Relaxed structures from a DFT study of interstitial H near the interface of SiO2 on the polar faces of 4H-SiC (model 3)

They can include metastable forms and reference structures, such as a clean host or a free molecule. Learned potentials proposed many of the starting structures, and made any amorphous part.

A periodic cell (C182H17O124Si238, net moment 1 μB), relaxed in HSE06:
561
Lattice="10.6704 11.089 0 -11.524 11.089 0 -0.2774 0.1456 26.3739" pbc="T T T"
C 4.116 4.496 0.612
C 3.27 7.487 0.595
C 3.686 15.583 0.614
C 2.844 18.572 0.594
C -0.972 3.014 0.739
C -5.593 9.644 0.689
C 5.504 9.648 0.688
C -3.496 11.878 0.682
C 7.603 11.879 0.68
C -6.499 12.615 0.709
C 4.598 12.616 0.711
C -1.399 14.102 0.741
C -4.393 14.855 0.685
C 6.702 14.854 0.687
C 0.034 0.055 0.756
C 1.953 2.184 0.756
C 1.15 5.222 0.754
C -1.805 5.969 0.799
C -4.79 6.709 0.771
C 6.308 6.711 0.77
C 0.33 8.174 0.801
C -2.589 8.98 0.822
C 8.508 8.98 0.823
C -8.689 10.412 0.839
C 2.407 10.413 0.84
C -0.393 11.144 0.758
C 1.525 13.272 0.758
C 0.722 16.31 0.755
C -2.232 17.058 0.802
C -0.097 19.262 0.8
Si -7.815 13.841 1.244
Si 3.282 13.84 1.247
Si 0.722 3.499 1.347
Si -2.254 4.244 1.329
Si 2.861 5.742 1.272
Si -6.091 7.94 1.31
Si 5.007 7.943 1.308
Si -6.914 10.885 1.289
Si 4.182 10.886 1.291
Si -1.757 12.354 1.285
Si 9.341 12.355 1.284
Si -4.791 13.117 1.317
Si 6.306 13.117 1.318
Si 0.295 14.587 1.348
Si -2.68 15.333 1.33
Si -5.681 16.072 1.31
Si 5.414 16.071 1.312
Si 2.433 16.829 1.273
Si -0.11 6.457 1.376
Si -3.073 7.205 1.355
Si 2.025 8.661 1.381
Si -0.872 9.447 1.415
Si -3.926 10.182 1.375
Si 7.172 10.184 1.374
Si -0.536 17.546 1.377
Si -3.499 18.295 1.357
Si 1.599 19.748 1.379
Si -1.299 20.536 1.415
Si -9.902 11.634 1.629
Si 1.194 11.634 1.63
C 0.743 3.499 3.236
C -2.247 4.237 3.221
C 2.881 5.731 3.182
C -3.085 7.217 3.237
C -6.092 7.941 3.204
C 5.005 7.942 3.203
C -3.935 10.162 3.245
C 7.163 10.163 3.244
C -6.932 10.888 3.202
C 4.164 10.888 3.204
C -1.798 12.365 3.206
C 9.3 12.365 3.205
C -4.8 13.111 3.204
C 6.297 13.111 3.205
C -7.805 13.851 3.17
C 3.291 13.85 3.172
C 0.316 14.588 3.238
C -2.673 15.326 3.222
C -5.669 16.07 3.198
C 5.427 16.069 3.2
C 2.454 16.82 3.183
C -3.512 18.306 3.238
C -0.101 6.46 3.257
C 2.036 8.667 3.265
C -0.923 9.426 3.29
C -0.528 17.549 3.258
C 1.61 19.755 3.264
C -1.35 20.516 3.29
C -9.913 11.633 3.418
C 1.184 11.632 3.419
Si 2.455 4.003 3.831
Si -3.526 5.475 3.84
Si 4.58 6.216 3.834
Si -5.227 11.387 3.85
Si 5.871 11.387 3.85
Si -3.088 13.599 3.84
Si 8.009 13.599 3.84
Si -6.091 14.345 3.821
Si 5.006 14.345 3.822
Si 2.028 15.091 3.832
Si -3.952 16.564 3.841
Si 4.152 17.305 3.835
Si 0.308 1.794 3.91
Si -0.536 4.737 3.864
Si 1.607 6.945 3.873
Si -1.375 7.697 3.883
Si -4.379 8.432 3.852
Si 6.719 8.433 3.852
Si -7.358 9.169 3.864
Si 3.739 9.169 3.864
Si 0.764 9.886 3.949
Si -2.221 10.653 3.877
Si 8.876 10.653 3.876
Si -8.183 12.138 3.889
Si 2.914 12.137 3.89
Si -0.12 12.883 3.911
Si -0.963 15.826 3.864
Si 1.18 18.034 3.874
Si -1.802 18.786 3.883
Si 0.338 20.975 3.948
C 2.46 4.001 5.732
C -3.522 5.476 5.734
C 4.584 6.217 5.729
C -4.379 8.428 5.743
C 6.719 8.428 5.743
C -5.225 11.383 5.741
C 5.872 11.383 5.741
C -3.09 13.601 5.736
C 8.008 13.601 5.736
C -6.084 14.345 5.719
C 5.013 14.345 5.72
C 2.033 15.09 5.734
C -3.949 16.565 5.734
C 4.157 17.306 5.73
C 0.318 1.788 5.787
C -0.527 4.74 5.755
C 1.609 6.951 5.764
C -1.38 7.696 5.771
C -7.36 9.174 5.757
C 3.737 9.174 5.758
C 0.759 9.901 5.821
C -2.231 10.647 5.766
C 8.867 10.648 5.766
C -8.197 12.135 5.773
C 2.901 12.135 5.774
C -0.109 12.877 5.788
C -0.954 15.829 5.756
C 1.183 18.041 5.764
C -1.806 18.785 5.771
C 0.332 20.99 5.82
Si -4.802 13.111 6.348
Si 6.295 13.111 6.348
Si -5.66 16.073 6.347
Si 5.437 16.072 6.348
Si 0.756 3.514 6.384
Si -2.235 4.243 6.356
Si 2.886 5.721 6.374
Si -0.097 6.465 6.388
Si -3.091 7.2 6.367
Si -6.086 7.936 6.37
Si 5.012 7.936 6.37
Si 2.039 8.669 6.41
Si -0.956 9.415 6.413
Si -3.943 10.148 6.37
Si 7.154 10.148 6.37
Si -6.927 10.894 6.382
Si 4.17 10.894 6.383
Si -9.914 11.642 6.404
Si 1.183 11.642 6.405
Si -1.813 12.374 6.383
Si 9.284 12.374 6.383
Si -7.784 13.863 6.368
Si 3.313 13.863 6.369
Si 0.329 14.604 6.385
Si -2.662 15.332 6.356
Si 2.459 16.81 6.375
Si -0.524 17.554 6.388
Si -3.518 18.289 6.367
Si 1.613 19.758 6.41
Si -1.382 20.504 6.412
C -2.226 4.248 8.235
C -3.084 7.203 8.248
C -4.804 13.107 8.229
C 6.293 13.107 8.229
C -7.791 13.861 8.247
C 3.306 13.861 8.248
C -2.653 15.337 8.235
C -5.662 16.074 8.232
C 5.435 16.073 8.232
C -3.511 18.292 8.248
C 0.761 3.513 8.271
C 2.883 5.724 8.262
C -0.09 6.475 8.277
C -6.089 7.933 8.257
C 5.009 7.933 8.257
C 2.035 8.674 8.297
C -0.953 9.42 8.301
C -3.941 10.139 8.256
C 7.156 10.139 8.255
C -6.935 10.891 8.262
C 4.162 10.891 8.263
C -9.919 11.643 8.296
C 1.178 11.643 8.296
C -1.808 12.369 8.256
C 9.289 12.369 8.256
C 0.335 14.603 8.272
C 2.455 16.813 8.264
C -0.517 17.564 8.276
C 1.608 19.764 8.297
C -1.379 20.509 8.301
Si -3.941 3.753 8.83
Si -4.368 14.842 8.829
Si 2.041 2.283 8.916
Si -0.951 3.003 8.87
Si 4.152 4.489 8.884
Si 1.181 5.239 8.908
Si -1.798 5.979 8.876
Si -4.79 6.711 8.862
Si 6.308 6.712 8.863
Si 3.306 7.438 8.92
Si 0.329 8.196 8.944
Si -2.654 8.915 8.918
Si -5.653 9.657 8.881
Si 5.445 9.657 8.881
Si -8.64 10.402 8.914
Si 2.458 10.402 8.915
Si -0.535 11.147 8.927
Si 10.562 11.147 8.928
Si -3.516 11.87 8.858
Si 7.581 11.87 8.857
Si -6.521 12.625 8.867
Si 4.576 12.625 8.868
Si 1.614 13.372 8.916
Si -1.377 14.092 8.87
Si 3.725 15.578 8.884
Si 0.754 16.328 8.91
Si -2.224 17.068 8.876
Si 2.879 18.527 8.92
Si -0.097 19.285 8.943
Si -3.081 20.004 8.917
C -0.949 2.993 10.747
C -3.936 3.755 10.691
C -4.782 6.715 10.736
C -3.521 11.858 10.727
C 7.576 11.858 10.727
C -6.531 12.624 10.748
C 4.566 12.624 10.749
C -1.376 14.082 10.747
C -4.362 14.844 10.69
C -5.206 17.804 10.738
C -0.115 0.066 10.836
C 4.144 4.49 10.774
C 1.177 5.242 10.803
C -1.779 5.984 10.76
C 3.297 7.433 10.827
C -2.643 8.904 10.83
C -5.655 9.65 10.764
C 5.442 9.65 10.764
C -8.643 10.407 10.806
C 2.455 10.407 10.807
C -0.541 11.156 10.835
C -9.479 13.379 10.822
C 1.618 13.379 10.822
C 3.717 15.578 10.775
C 0.749 16.332 10.807
C -2.205 17.073 10.759
C 2.871 18.522 10.827
C -3.069 19.993 10.828
C 0.336 8.212 10.862
C -0.091 19.3 10.861
Si -2.217 4.247 11.301
Si -5.224 4.986 11.294
Si -4.803 13.111 11.271
Si 6.294 13.11 11.271
Si -2.644 15.337 11.299
Si -5.651 16.075 11.294
Si 0.738 3.518 11.403
Si -3.075 7.158 11.426
Si -6.074 7.919 11.382
Si 5.023 7.919 11.382
Si -3.944 10.139 11.379
Si 7.154 10.138 11.378
Si -6.927 10.892 11.384
Si 4.171 10.892 11.385
Si -9.919 11.65 11.432
Si 1.179 11.65 11.432
Si -1.858 12.383 11.419
Si 9.238 12.383 11.42
Si 0.311 14.607 11.404
Si -3.501 18.248 11.428
Si 2.871 5.703 11.469
Si -0.086 6.48 11.454
Si -9.048 8.699 11.487
Si 2.049 8.699 11.488
Si -0.949 9.439 11.508
Si -7.764 13.869 11.462
Si 3.333 13.869 11.463
Si 2.444 16.793 11.47
Si -0.514 17.569 11.457
Si -1.376 20.528 11.509
C -2.189 4.261 13.121
C -5.243 4.992 13.107
C -4.809 13.09 13.078
C 6.289 13.09 13.079
C -2.615 15.349 13.119
C -5.668 16.081 13.107
C 0.708 3.526 13.282
C -6.069 7.885 13.254
C 5.029 7.885 13.254
C -3.957 10.114 13.252
C 7.141 10.113 13.251
C -6.907 10.888 13.266
C 4.192 10.888 13.267
C -9.918 11.685 13.313
C 1.18 11.686 13.314
C -1.915 12.398 13.343
C 9.182 12.397 13.344
C 0.282 14.615 13.282
C 2.865 5.682 13.427
C -0.054 6.489 13.371
C -3.077 7.106 13.351
C -9.015 8.729 13.422
C 2.082 8.729 13.423
C -7.728 13.877 13.44
C 3.369 13.877 13.441
C 2.437 16.771 13.428
C -0.488 17.584 13.375
C -3.496 18.199 13.351
C -0.941 9.476 13.471
C -1.369 20.556 13.468
Si 0.238 1.804 13.83
Si -2.817 2.661 13.843
Si -4.357 8.356 13.831
Si 6.742 8.355 13.828
Si -5.2 11.428 13.76
Si 5.899 11.427 13.761
Si -0.188 12.893 13.83
Si -3.243 13.751 13.842
Si -0.584 4.767 13.88
Si -3.563 5.267 13.864
Si 4.633 6.142 13.851
Si -8.164 12.119 13.908
Si 2.934 12.119 13.909
Si -5.874 14.396 13.871
Si 5.222 14.395 13.871
Si -1.011 15.857 13.878
Si -3.988 16.358 13.862
Si 4.206 17.232 13.852
Si 2.389 3.92 14.029
Si 1.653 7.004 14.03
Si -1.382 7.689 13.975
Si -7.24 9.166 13.953
Si 3.859 9.166 13.953
Si -2.323 10.671 13.987
Si 8.777 10.667 13.986
Si 1.962 15.009 14.029
Si 1.223 18.093 14.029
Si -1.81 18.779 14.002
Si -10.29 10.001 14.058
Si 0.81 10.003 14.061
C -3.936 3.734 15.085
C -4.362 14.825 15.084
O 0.087 1.879 15.44
O -5.076 11.653 15.374
O 6.029 11.651 15.375
O -0.336 12.965 15.441
O -0.89 4.85 15.511
O -6.24 5.937 15.462
O 4.856 5.937 15.461
O -4.385 8.254 15.454
O 6.712 8.252 15.452
O -8.105 11.937 15.53
O 2.996 11.936 15.531
O -1.317 15.93 15.509
H -1.83 18.749 15.484
O -6.862 9.144 15.582
O 4.237 9.143 15.582
O -2.646 10.69 15.618
O 8.46 10.681 15.619
O 2.048 3.643 15.659
O 1.772 7.207 15.666
O -10.086 10.256 15.702
O 1.015 10.257 15.705
O 1.621 14.733 15.659
O 1.343 18.296 15.665
H -3.933 3.728 16.169
H -4.358 14.818 16.168
Si -3.992 11.109 16.44
Si 7.113 11.102 16.438
Si 1.01 2.659 16.504
Si -5.541 8.744 16.475
Si 5.559 8.741 16.475
Si 0.586 13.747 16.504
Si -9.131 11.267 16.584
Si 1.97 11.268 16.587
Si -0.581 4.897 17.095
Si 4.713 6.045 17.056
Si -1.009 15.982 17.093
Si 4.287 17.136 17.057
Si 1.866 6.768 17.221
Si 1.438 17.856 17.22
O 6.306 9.947 17.259
O -4.797 9.952 17.259
O -9.824 12.548 17.32
O 1.28 12.551 17.322
O 0.004 3.442 17.496
O 0.594 5.882 17.493
O 3.18 5.886 17.475
O -5.876 7.53 17.487
O 5.224 7.528 17.486
O -3.625 12.292 17.456
O 7.485 12.281 17.456
O -0.422 14.529 17.497
O 0.166 16.969 17.49
O 2.753 16.975 17.474
H -1.227 10.244 17.798
O -8.387 10.545 17.807
O 2.713 10.544 17.81
O -6.021 15.944 17.785
O 5.079 15.947 17.786
O -1.762 5.502 18.028
O -2.191 16.588 18.024
O 1.833 7.857 18.415
O 1.402 18.943 18.415
H -1.165 10.532 18.482
Si 7.182 12.749 18.949
Si -3.922 12.753 18.952
O -4.488 14.263 18.998
O 6.616 14.26 18.989
Si -5.797 15.189 19.193
Si 5.31 15.189 19.192
Si -1.464 6.28 19.448
O -0.569 7.646 19.436
Si -8.516 10.539 19.42
Si 2.594 10.537 19.424
Si -1.893 17.365 19.443
O -1.006 18.738 19.429
O -7.052 14.265 19.626
O 4.054 14.267 19.628
Si 0.928 8.218 19.722
O -4.992 11.77 19.68
O 6.109 11.771 19.679
Si 0.492 19.31 19.718
O -9.935 9.831 19.834
O -2.529 12.689 19.776
O 8.575 12.678 19.771
O -7.264 9.626 19.913
O 3.851 9.625 19.909
O 1.182 9.826 19.852
O -2.914 6.707 19.995
O -3.342 17.78 20
O -8.461 12.034 20.058
O 2.65 12.033 20.059
O -5.088 5.219 20.321
O -5.53 16.309 20.322
O -0.695 5.183 20.373
O -1.112 16.27 20.363
O -5.222 7.869 20.503
O 5.885 7.868 20.515
Si -4.315 6.562 20.773
Si -7.676 13.273 20.755
Si 3.431 13.274 20.757
Si -4.743 17.641 20.779
Si -6.318 8.938 21.03
Si 4.788 8.94 21.034
O 1.378 7.618 21.169
O 0.944 18.718 21.168
Si -5.243 11.691 21.289
Si 5.861 11.693 21.289
Si -2.471 12.773 21.383
Si 8.64 12.755 21.377
O -5.508 10.161 21.737
O 5.595 10.164 21.741
O -6.498 12.629 21.662
O 4.61 12.634 21.665
O -1.637 3.152 21.813
Si -0.735 4.481 21.825
O -8.593 14.147 21.751
O 2.509 14.146 21.75
O -2.093 14.266 21.816
Si -1.162 15.578 21.819
O -7.279 8.137 22.041
O 3.821 8.144 22.043
O -1.408 11.74 22.011
O 9.692 11.71 22.002
O -3.923 12.331 21.972
O 7.184 12.328 21.969
O 2.815 5.706 22.102
O 2.371 16.793 22.095
O -3.977 6.388 22.349
Si 2.485 7.282 22.3
Si 2.051 18.37 22.297
O 0.711 4.158 22.437
O 0.278 15.229 22.429
O -4.403 17.455 22.355
Si 2.31 4.261 22.624
Si 1.877 15.345 22.62
O -1.47 5.508 22.808
O -1.876 16.629 22.794
O -2.342 9.638 23.28
O 8.771 9.611 23.28
Si -2.853 5.993 23.429
Si -3.271 17.068 23.429
Si 9.504 11.045 23.454
Si -1.598 11.065 23.458
O 2.033 7.603 23.86
O 1.607 18.686 23.86
O -11.222 11.043 24.126
O -0.129 11.049 24.127
O 2.714 4.19 24.206
O 2.276 15.278 24.204
O -2.421 7.276 24.29
O -2.876 18.348 24.311
Si -3.025 8.736 24.435
Si -3.456 19.819 24.439
O -3.382 4.944 24.508
O -4.629 8.62 24.545
O 6.462 8.641 24.538
O -2.505 11.92 24.475
O 8.589 11.894 24.468
O -3.762 15.985 24.491
O -6.248 15.221 24.623
O 4.833 15.182 24.631
O -7.122 9.096 24.698
O 3.969 9.11 24.7
O -5.138 11.097 24.685
O 5.945 11.12 24.689
O -4.399 13.511 24.681
O 6.745 13.532 24.676
O 4.077 6.404 24.774
O 3.653 17.48 24.772
Si 3.914 4.822 25.118
Si -7.92 7.721 25.057
Si 3.174 7.733 25.059
Si 3.481 15.899 25.118
Si -5.704 9.667 25.21
Si 5.387 9.684 25.208
Si -3.938 12.078 25.205
Si 7.164 12.085 25.202
Si -4.771 14.963 25.206
Si 6.32 14.966 25.209
Si -10.703 11.488 25.578
Si 0.393 11.489 25.579
O 1.362 1.968 25.731
O 0.936 13.058 25.733
O -2.542 9.412 25.813
O 8.556 9.406 25.814
O -9.356 10.556 25.806
O 1.739 10.557 25.807
H -1.214 3.183 26.016
H 0.818 5.36 26.031
H 6.049 6.86 26.049
H -6.769 12.744 25.985
H 4.326 12.744 25.987
H -1.641 14.271 26.017
H 0.39 16.448 26.032
H -2.053 6.134 26.084
H -5.048 6.856 26.051
H 0.051 8.331 26.078
H -2.479 17.222 26.087
H -0.377 19.419 26.078
